crystal  space group  system  method  remark  result  measured
SnIrMn2Sc3Ge2  Amm2, No. 38  +4.5% [010] uniaxial strain  MACE-MPA-0 (machine-learned potential)  -  strain energy 8.765 meV atom⁻¹; longitudinal stress in uniaxial tension (+) or compression (−) 3.546 GPa  -
AlZn2NO2  Cmc21, No. 36  -  SevenNet-0+D3(BJ) (machine-learned potential)  without LO-TO splitting  highest optical phonon frequency at Γ 759 cm^-1  -
Ca2CdPBi  Cmc21, No. 36  -1.5% [100] uniaxial strain  r²SCANh  -  theoretical bandgap 0.92 eV  -
HgScMg2  I4/mmm, No. 139  -  PET-OMat-S (machine-learned potential)  -  formation energy -0.22 eV/atom  -
Ni7PdSi8  Cm, No. 8  biaxially strained by +2% in the (010) plane, cell otherwise fixed  r2SCAN  -  density of electronic states g(E) within roughly 0.4 eV on either side of the Fermi level 0.293 states/eV per atom; strain energy 10.84 meV atom⁻¹; average in-plane stress (tensile positive) 6.777 GPa  -
N  Cmcm, No. 63  under an applied pressure of 1.5 GPa  rev-vdW-DF2  -  electron effective mass 1.74 m₀  -
AuC2N3  Cmcm, No. 63  -  LC-ωPBE  -  theoretical bandgap 8.29 eV  -
MoNiAg2Al6  Amm2  -2% uniaxial strain along [100]  r2SCAN  -  theoretical bandgap 0.00 eV  -
TaNaI6  C2/m, No. 12  ε_biax = +1% in the (010) plane  rev-vdW-DF2  -  theoretical lowest direct bandgap 0.880 eV  -
ZnNi2Co  P4/mmm, No. 123  -  r²SCAN+rVV10  doubtful: it relaxed to a cell whose proportions differ from the given one's by over 8%; without LO-TO splitting  highest optical phonon frequency at Γ 290 cm^-1  -
Sc3Ni2Hg  P4/mmm  -  LDA  -  density of electronic states g(E) within roughly 0.2 eV on either side of the Fermi level 0.723 states/eV per atom  -
A15 Nb3Sn  Pm-3n  -  r2SCAN  -  unit cell dimension a 5.304 Å; ρ 8.845 g/cm^3; avg. NN distance r_NN 2.730 Å; shortest center-to-vertex distance in the Nb coordination polyhedron 2.652 Å; longest Nb–neighbour distance in the first coordination sphere 3.248 Å  a = 5.289 Å (beta-W type, polycrystal, X-ray diffraction), density = 8.92 g/cm³
Sc2C3N6  R-3c, No. 167  under an applied pressure of 10 GPa  r2SCAN  -  reciprocal of the direction-averaged inverse hole effective mass 0.922 m₀  -
TiCrH5  Immm, No. 71  -  r2SCAN  -  ρ 2.712 g/cm^3; avg. NN distance r_NN 1.715 Å; unit cell dimension a 3.365 Å; b lattice parameter 5.429 Å; unit cell dimension c 7.031 Å; mean distance between the H site and its first-shell neighbors 1.744 Å  -
ordered Al1.5Ga0.5Se3  Cm, No. 8  ε_biax = +3% in the (001) plane  r2SCAN  -  reciprocal of the direction-averaged inverse hole effective mass 0.621 m₀; strain energy 9.692 meV atom⁻¹; average in-plane stress (tensile positive) 1.829 GPa  -
tetragonal PtS  -  ε_biax = +1.5% in the (001) plane  HSE06@PBE  -  theoretical lowest direct bandgap 1.600 eV  unstrained PtS (P42/mmc): band gap = 0.64 eV (thermal gap)
MgTe  F-43m  -  r2SCAN  -  ρ 3.733 g/cm^3; avg. NN distance r_NN 2.800 Å; unit cell dimension a 6.466 Å; Mg-site bond length averaged over the 4 nearest neighbours 2.800 Å  a = 6.42 Å (zincblende); MgTe (wurtzite, P63mc): density = 3.85 g/cm³
Sn4HfS4Se6  P3m1  -  r²SCAN+D3(BJ)  -  formation energy -0.73 eV/atom  -
BiSnGa  I4mm, No. 107  -  PET-OMAD-S (machine-learned potential)  without LO-TO splitting  highest optical phonon frequency at Γ 118 cm^-1  -
Mo2Ba6N6O  R-3, No. 148  -  HSE06  -  theoretical lowest direct bandgap 1.610 eV; reciprocal of the direction-averaged inverse hole effective mass 0.954 m₀  -
In3Ir2RuSc3  P-62m, No. 189  -  PBEsol  doubtful  density of electronic states g(E) within roughly 0.2 eV on either side of the Fermi level 0.825 states/eV per atom  -
Sn3RuY3Ge2  P-62m, No. 189  -  optB86b-vdW  doubtful: it includes the strain energy of another functional's geometry  formation energy -0.67 eV/atom  -
CaPtGa6  P4/mmm  -0.5% biaxial strain in the (001) plane  OFR2  -  density of electronic states g(E) within roughly 0.2 eV on either side of the Fermi level 0.288 states/eV per atom  -
HgAg2Br2I2  P1, No. 1  -  PET-OMat-S (machine-learned potential)  -  cell volume per atom 37.2 Å^3/atom  -
Fe7Sn  I4/mmm  -3% uniaxial strain along [001], other dimensions held  PBEsol  -  theoretical bandgap 0.00 eV  -
ordered HfS1.5Te0.5  P3m1, No. 156  -  r²SCAN+rVV10  -  cell volume per atom 24.3 Å^3/atom  -
Ti5MoCo4  P4/mmm  -  EAM (force field)  without LO-TO splitting  highest optical phonon frequency at Γ 268 cm^-1  -
Ga6AuCa  P4/mmm, No. 123  under an applied pressure of 10 GPa  PBEsol  -  cell volume per atom 17.4 Å^3/atom  -
KAgHgS2  C2/m  -  PBEsol  -  theoretical lowest direct bandgap 0.340 eV  -
Ga2Al3N3P2  R3m  -  HSE06  doubtful: it includes the strain energy of another functional's geometry  formation energy -0.64 eV/atom  -
SnZrSe4  -  sheet, under an in-plane biaxial strain of +0.5%  PBEsol  -  density of electronic states g(E) within roughly 0.2 eV on either side of the Fermi level 0.207 states/eV per atom; strain energy 0.380 meV atom⁻¹; mean in-plane 2D stress (positive = tensile) 0.335 N/m  -
ScNbMnFe  P42/mmc  -  PET-OMat-S (machine-learned potential)  without LO-TO splitting  highest optical phonon frequency at Γ 296 cm^-1  -